Simulation summary

tetragonal Ca2Ni4ZnAs3 (No. 115); DFT (r2SCAN); real part of the dielectric function at 633 nm: -4.2; ε″(633 nm): 15
matlockite PbClF; r2SCAN shifted to the HSE06 gap; direct-transition absorption onset at α = 1 × 10⁴ cm⁻¹: 5.34 eV; computed optical absorption onset relative to E_g: 0.81 eV; direct-transition absorption onset at α = 10 × 10⁴ cm⁻¹: 5.42 eV; optical absorption coefficient for vertical transitions at a wavelength of 589 nm: 0.00 per μm; photovoltaic efficiency limit of a 0.5 μm film from direct optical transitions: 0.0 %